{"formula": "hexagonal antiperovskite Ba3NSb", "xc": "RPBE", "calculated bandgap [eV]": 0.83}
{"formula": "MgCdZn8Se10", "sg": "Pm", "xc": "PBEsol+D3(BJ)", "me* [m_e]": 0.10}
{"formula": "N2NbTi", "sg": "P-6m2, No. 187", "xc": "SevenNet-0 (machine-learned potential)", "G_Hill [GPa]": 141.7, "aggregate Young's modulus Y (VRH) [GPa]": 370.3, "elastic constant C11 [GPa]": 520.5, "elastic constant C12 [GPa]": 258.6, "elastic constant C13 [GPa]": 157.7, "elastic constant C33 [GPa]": 693.5}
{"formula": "GaInSSe", "sg": "R3m, No. 160", "xc": "LDA", "calculated minimum direct band gap [eV]": 0.496}
{"formula": "CGeSi2", "sg": "Cm, No. 8", "case": "V_{Si}^× defect (site 1 of 6), calculated in a cell of 36 atoms", "xc": "PBE", "D(E) averaged from about 0.4 eV below to about 0.4 eV above EF [states/eV per atom]": 0.142}
{"formula": "CdMg2O3(010) slab", "sg": "Immm, No. 71", "case": "8.9 Å thick film", "xc": "PBE", "ionization energy [eV]": 4.95}
{"formula": "As2In3Sb", "sg": "Pm, No. 6", "case": "Sb_{In}^× defect (site 1 of 6), 24-atom cell, μi = μi(pure element)", "xc": "PBE", "remark": "doubtful", "defect formation energy [eV]": 1.30}
{"formula": "GaSb", "case": "(110) slab, about 11 Å thick, with arsenic in place of the outermost antimony", "xc": "HSE06@PBE", "ionization energy [eV]": 4.90}
{"formula": "Mg3Au", "sg": "P63/mmc", "case": "Ga substituting for Au, 1 in 8", "xc": "PET-OMAD-S (machine-learned potential)", "ΔE_sub [eV]": 1.03}
{"formula": "Ge3Si", "sg": "P-4m2, No. 115", "xc": "PBEsol", "Debye temperature from elastic constants [K]": 395.6}
{"formula": "wurtzite ZnSe", "sg": "P63mc", "case": "Al substituting for Zn, under +2% of biaxial strain in the (0001) plane, 16.7% Al", "xc": "PBE", "unit-cell edge length a [angstrom]": 4.131, "lattice constant c [angstrom]": 6.660, "mean dopant–neighbour distance over the 4 closest atoms [angstrom]": 2.469, "relative variation of the volume per atom [%]": 1.526}
{"formula": "Al3CuNiPt", "sg": "R3m, No. 160", "case": "Sn_{Al} defect (next to 3 Al, 3 Cu, 3 Ni and 1 Pt), site fraction 1/12", "xc": "rev-vdW-DF2", "D(E) averaged from about 0.4 eV below to about 0.4 eV above EF [states/eV per atom]": 0.497}